Calculated properties

At the r2SCAN+rVV10 level, the BaFSbZn(201) surface (No. 129) shows a specific surface energy of 0.7 J/m².
At the r2SCAN+rVV10 level, the BiKP2S6(10-2) surface (No. 4) shows a specific surface energy of 0.3 J/m².
According to r2SCAN+rVV10, the (01-11) surface of Bi2InO6 (P321) has a specific surface energy of 0.9 J/m².
At the r2SCAN+rVV10 level, the (210) surface of Y3AlN (Pm-3m) shows a specific surface energy of 1.7 J/m².
According to r²SCAN, the GeO4Sr2(10-1) surface (No. 14) has a specific surface energy of 0.8 J/m².
At the r²SCAN level, the Mo13V2(012) surface (No. 2) shows a specific surface energy of 3.4 J/m².
At the r²SCAN level, the (010) surface of YAsO3 (P21/m) (remark: perhaps lowered by a distortion) shows a specific surface energy of 0.5 J/m².
According to r2SCAN+U+rVV10, the (010) surface of CuCdVO4 (Cmcm) has a specific surface energy of 0.7 J/m².
According to r²SCAN, the L12 Al3Dy(221) surface has a specific surface energy of 1.2 J/m².
At the r2SCAN+rVV10 level, the (011) surface of Zr3Fe4Si4 (Immm) shows a specific surface energy of 2.3 J/m².
At the r2SCAN+U level, the Ni2O7V2(100) surface (No. 14) shows a specific surface energy of 0.8 J/m².
According to PBEsol, the Mo3NZn3(111) surface (No. 227) has a specific surface energy of 2.1 J/m².
According to r²SCAN, the O4SbV(011) surface (No. 52) (remark: may be polar) has a specific surface energy of 0.5 J/m².
At the r²SCAN level, the Mn3Sn(111) surface (No. 221) shows a specific surface energy of 1.1 J/m².
According to r²SCAN, the AsSb3Te6(11-20) surface (No. 160) has a specific surface energy of 0.3 J/m².
According to r²SCAN, the CaNi2P2(116) surface (No. 139) (no spin) has a specific surface energy of 1.1 J/m².
According to r2SCAN+rVV10, the BiITe(11-20) surface (No. 156) has a specific surface energy of 0.5 J/m².
At the r²SCAN level, the Ni2Sn(0001) surface (No. 194) (no spin) (remark: perhaps lowered by a distortion) shows a specific surface energy of 1.1 J/m².
At the r²SCAN level, the Nb3V(100) surface (No. 225) shows a specific surface energy of 2.4 J/m².
At the r²SCAN level, the (11-1) surface of LaAsO3 (P21/m) shows a specific surface energy of 0.5 J/m².
According to r²SCAN, the HfSbTi(210) surface (No. 62) has a specific surface energy of 1.3 J/m².
At the r2SCAN+rVV10 level, the BS3Sc4(010) surface (No. 65) shows a specific surface energy of 1.1 J/m².
According to r²SCAN, the Al2Hf6Pt(0001) surface (No. 189) has a specific surface energy of 2.1 J/m².
At the r2SCAN+rVV10 level, the Pb4S4SnTe(10-17) surface (No. 160) shows a specific surface energy of 0.4 J/m².
At the r2SCAN+rVV10 level, the Cu2MgSiTe4(102) surface (No. 121) shows a specific surface energy of 0.5 J/m².
At the r²SCAN level, the (010) surface of Hf2B3 (Cmcm) shows a specific surface energy of 2.2 J/m².
According to r²SCAN, the (001) surface of Y7BiV8O32 (I-4) has a specific surface energy of 0.8 J/m².
At the r2SCAN+U level, the CuMnNiO4(001) surface (No. 91) (remark: may be polar) shows a specific surface energy of 1.2 J/m².
According to r2SCAN+rVV10, the Bi2S5Te(101) surface (No. 59) has a specific surface energy of 0.3 J/m².
At the r²SCAN level, the (311) surface of TiNbIr2 (P4/mmm) shows a specific surface energy of 2.4 J/m².
According to PBEsol, the (110) surface of B20 CrGe (P213) has a specific surface energy of 1.9 J/m².
According to r²SCAN, the Ag2Pd6S(100) surface (No. 225) has a specific surface energy of 1.3 J/m².